Simulation summary

Within r2SCAN+rVV10, rhombohedral CrP$_2$Se$_6$ (#146) is found to have a density of 4.47 g/cm³, an energy above competing phases of 22 meV/atom, a cohesive energy of 3.29 eV/atom and a states at Fermi level of 0.47 per eV per atom.
Within band alignment (HSE06, as a correction to r2SCAN+rVV10), the (11$\bar{2}$0) facet of rhombohedral Mg$_3$MoO$_6$ (#148) (remark: from the mean of two faces 0.6 eV apart; about 0.7 eV less on a face of like energy) is found to have a barrier for holes from CdTe by HSE06 at the most stable face of 1.80 eV.